Computed values

CrCo3 [Pmmm] was studied in MEAM (force field), where its lowest q = 0 optical phonon frequency ν_opt (minus sign if imaginary) equals 92.92 cm^-1.
Within DFT-PBEsol, CoPt2PdSi4 [Pm] is found to have a density of electronic states g(E) within roughly 0.2 eV on either side of the Fermi level of 0.266 states/eV per atom.
Within DFT (LDA), cesium diuranate (Cs2U2O7) [C2/m] (+0.75% biaxial strain in the (001) plane) is found to have a total energy per atom referenced to zero strain of 1.380 meV/atom and a mean in-plane stress (negative in compression) of 1.559 GPa.
CdHg2S2Se [Cmc21] (at 3 GPa) was studied in DFT-HSE06, where its calculated electronic band gap equals 0.91 eV.
Within MACE-MPA-0 (machine-learned potential), Ti7FeN2 [Fm-3m] (remark: not the ground state) is found to have a speed of sound (longitudinal, polycrystalline) of 6.907 km/s, a shear sound speed (polycrystalline) of 3.642 km/s and a Debye characteristic temperature from elastic data of 504.4 K.
Ag2YGaGeO6 [C2] was studied in DFT-r2SCAN, where its theoretical density equals 5.801 g/cm3, its mean nearest-neighbor separation equals 1.987 Å, its cell length a equals 5.350 Å, its lattice parameter b equals 9.326 Å, its unit-cell edge length c equals 6.309 Å and its conventional-cell β equals 99.11 deg.
CoCu5 [P2/m] was studied in DFT-r2SCAN, where its formation energy per atom equals 0.08 eV per atom.
Rh4CuAl5 [P4/mmm] (-2.4% biaxial strain in the (001) plane) was studied in DFT-HSE06, where its calculated electronic band gap equals 0.00 eV.
Within DFT-PBEsol, Ni5Cu3 [Cmmm] is found to have a magnetization M of 0.22 Bohr magnetons per atom.
MnWP2 [P6_3/mmc] was studied in PBEsol+DMFT, where its largest long-lived d-shell local moment in the paramagnetic state equals 1.338 μ_B, its largest instantaneous d-shell moment m_inst equals 2.252 μ_B and its quasiparticle mass enhancement equals 3.059.
In3P2As [Immm] was studied in GFN1-xTB (tight binding), where its atomic volume equals 19.7 Å3/atom.
Experimentally, FeSi (P213) has a = 4.517 Å (B20) and a density of 6.1 g/cm³. ε-iron monosilicide was studied in DFT-HSE06, where its cell length a equals 4.383 Å, its theoretical density equals 6.622 g/cm3, its mean nearest-neighbor separation equals 2.240 Å, its shortest Fe–neighbor distance in the first coordination shell equals 2.240 Å and its maximum distance from Fe to its first-shell neighbors equals 2.687 Å.
Within PBEsol+D3(BJ), carbon monoxide (CO) [Pnma] is found to have a CBM effective mass of 1.60 m0.
Within DFT-r2SCAN, Nb2ZnAl3 [R-3m] is found to have an atomic volume of 15.4 Å3/atom.
MgSc2Fe [P4/mmm] (+1% biaxial strain in the (001) plane) was studied in DFT (LDA) (remark: doubtful), where its mean Fermi velocity ⟨v_F⟩ equals 3.282 10⁵ m/s.
CoNi4Pd3 [Cmmm] was studied in DFT (LDA), where its magnetization M equals 0.67 Bohr magnetons per atom.